| formula | symmetry | system | functional | remark | result |
|---|---|---|---|---|---|
| hexagonal NiSb | - | biaxially strained by +1% in the (0001) plane | PET-MAD-S 1.6 (machine-learned potential) | - | lowest optical phonon at the zone centre (negative if imaginary) 122.3 cm⁻¹ |
| Cu₂O | No. 224 | +2.4% (111) biaxial strain, out-of-plane dimension fixed | PET-OMAD-S (machine-learned potential) | - | lowest optical phonon at the zone centre (negative if imaginary) 18.20 cm⁻¹ |
| Co₃Rh₃WTi | No. 115 | - | SevenNet-0 (machine-learned potential) | - | lowest optical phonon at the zone centre (negative if imaginary) 80.92 cm⁻¹ |
| PdCuAgSb | No. 216 | lattice parameters set to AgCuPdAl values | PBEsol | - | lowest optical phonon at the zone centre (negative if imaginary) 160.9 cm⁻¹ |
| InAl₂N₃ | No. 164 | - | PBE | - | lowest optical phonon at the zone centre (negative if imaginary) 148.4 cm⁻¹; mean electronic relative permittivity 6.741; long-wavelength refractive index (mean over directions) 2.596; birefringence (extraordinary less ordinary index) 0.115 |
| ScN | No. 186 | lattice parameters set to InN values | PBE | - | lowest optical phonon at the zone centre (negative if imaginary) 168.7 cm⁻¹ |
| CoRuAl2 | P4/mmm | -1.5% uniaxial strain along [001] | MACE-MPA-0 (machine-learned potential) | - | lowest optical phonon at the zone centre (negative if imaginary) 167.6 cm⁻¹ |
| Cu₂Au | No. 164 | uniaxial [0001] strain of -1% | EAM (force field) | - | lowest optical phonon at the zone centre (negative if imaginary) 82.01 cm⁻¹ |
| CuPt-ordered AlInP₂ | - | - | PBE | - | lowest optical phonon at the zone centre (negative if imaginary) 78.58 cm⁻¹; mean electronic relative permittivity 9.402 |
| NiAu2AgSn4 | P2/m | - | SevenNet-l3i5 (machine-learned potential) | - | lowest optical phonon at the zone centre (negative if imaginary) 13.73 cm⁻¹ |
| In₆PAs₅ | No. 156 | - | PBEsol | - | lowest optical phonon at the zone centre (negative if imaginary) 26.16 cm⁻¹ |
| CuAgS | No. 63 | biaxially strained by +1.5% in the (001) plane | PBEsol | doubtful: it relaxed to a cell whose proportions differ from the given one's by over 8% | lowest optical phonon at the zone centre (negative if imaginary) 17.81 cm⁻¹ |